[DFT (PBEsol)] MgCd4SeTe4 in R3m: E_form = -0.50 eV/atom
[PET-OMAD-S (machine-learned potential)] ScInCu2O4 in P2/m: average lattice thermal conductivity at 300 K = 8.769 W/(m·K), isotropic average of the lattice thermal conductivity tensor at 300 K in the absence of isotopic disorder = 8.846 W/(m·K)
[HSE06 hybrid DFT] In2Zn2CdO6 in R3m: E_form = -1.41 eV/atom
[r2SCAN meta-GGA] In2Rb in Imma: electronic DOS in a window of about ±0.2 eV centered on the Fermi energy = 0.634 states/eV per atom
[evGW0@r²SCAN] cotunnite HfO2 in Pnma: calculated lowest direct band-gap energy E_dir = 4.976 eV; vs experiment: HfO2 (phase not stated): smallest direct gap 5.9 eV
[PET-MAD-S 1.6+D3(BJ) (machine-learned potential)] β-WSi2: lowest zone-center optical phonon frequency (negative if imaginary) = 156.4 1/cm
[HISS] GaIr2YCa in Imm2 (remark: without LO-TO splitting): maximum zone-center phonon frequency (no LO-TO splitting) = 243 1/cm
[HSE06 hybrid DFT] In2Au3AgY2 in P-4m2: atomic volume = 21.1 Å³/atom
[r²SCAN+rVV10] Cr4NbTaC4N2 in Imm2: electronic DOS in a window of about ±0.4 eV centered on the Fermi energy = 0.339 states/eV per atom
[r²SCAN+SOC] Al2PtRu in Pmmm: atomic volume = 13.7 Å³/atom
[SCAN] Al4Hg3ZnSr2 in Amm2 (remark: doubtful: it includes the strain energy of another functional's geometry): E_form = -0.48 eV/atom
[vdW-DF-cx+U] Nb2GaAlO8 in Cm: calculated energy band gap = 3.47 eV
[HISS] Ga2AlMo3Sb3 in Fmm2: electronic DOS in a window of about ±0.2 eV centered on the Fermi energy = 0.040 states/eV per atom
[SevenNet-l3i5 (machine-learned potential)] TlK2RbBr4 in P2/m (remark: without LO-TO splitting): maximum zone-center phonon frequency (no LO-TO splitting) = 108 1/cm
[HSE06+D3] GaCl in C2/m, +3.6% shear strain between [100] and [010]: lowest zone-center optical phonon frequency (negative if imaginary) = 70.22 1/cm
[r2SCAN meta-GGA] Al2GaN3 in I4/mmm, at 20 GPa: a = 2.838 Å, c = 12.05 Å, ρ = 5.668 g cm⁻³, nearest-neighbor distance averaged over all atoms = 1.978 Å, distance from nitrogen to the closest atom in its first coordination shell = 1.963 Å, longest N–neighbour distance in the first coordination sphere = 2.042 Å
[r²SCAN+SOC] ordered Zr0.75Hf0.25Si in Pm: atomic volume = 17.5 Å³/atom
[r2SCAN meta-GGA] VTiN in P4/nmm: ρλ product along [001] = 16.96 10⁻¹⁶ Ω m²
[r2SCAN meta-GGA] Zn3BeSe4 in Pm, (010) in-plane biaxial strain of +1.6% (remark: without LO-TO splitting): maximum zone-center phonon frequency (no LO-TO splitting) = 450 1/cm
[HSE06 hybrid DFT] Au5Pt in C2/m: electronic DOS in a window of about ±0.2 eV centered on the Fermi energy = 0.253 states/eV per atom
[SG4] Zn4Cu3Au in P4/mmm: atomic volume = 13.2 Å³/atom
[optB88-vdW] Sn2Ag2Ba in I4/mmm, (100) in-plane biaxial strain of +1.5%: electronic DOS in a window of about ±0.2 eV centered on the Fermi energy = 0.392 states/eV per atom, energy relative to the unstrained structure = 3.576 meV/atom, mean in-plane stress σ∥ (positive = tensile) = 1.257 GPa
[PET-OMAD-S (machine-learned potential)] Zn3AgIr2 in Cmmm (remark: without LO-TO splitting): maximum zone-center phonon frequency (no LO-TO splitting) = 231 1/cm
[HSE12] PbGa2ZnN4 in Pmm2: calculated energy band gap = 0.75 eV
[DFT (PBEsol)] Sr2LiNa3Se4 in Cm: average electron effective mass = 0.22 m_0
[SevenNet-l3i5 (machine-learned potential)] PtMoNb2 in Fm-3m: lowest zone-center optical phonon frequency (negative if imaginary) = 51.94 1/cm
[HSE06 hybrid DFT] Zr2Hf3Sc in P-62m (remark: doubtful: it includes the strain energy of another functional's geometry): E_form = -0.02 eV/atom
[PET-OMAD-S (machine-learned potential)] GePb2Si2C4Sn in P1: S-wave velocity of the polycrystalline material = 3.113 km/s, θD from elastic constants = 407.7 K
[DD-RSH-CAM] Ruddlesden-Popper Ba2SnO4 in I4/mmm, +1% uniaxial strain along [001], other dimensions held: calculated lowest direct band-gap energy E_dir = 5.842 eV
[r2SCAN meta-GGA] Na2K4AsP in P-6m2: lowest zone-center optical phonon frequency (negative if imaginary) = 60.55 1/cm
[DSH] Ba3B2Ti3O12 in P-62m: calculated lowest direct band-gap energy E_dir = 5.579 eV
[rVV10] TiSnTe4 in P3m1, +0.75% biaxial strain in the (0001) plane (remark: without LO-TO splitting): maximum zone-center phonon frequency (no LO-TO splitting) = 213 1/cm